DFT results

CrMo₃Nb₄(110) slab (space group P4/mmm, tetragonal), thickness t = 11.2 Å; SOGGA (remark: doubtful: it includes the strain energy of another functional's geometry); surface energy 2.9 J/m2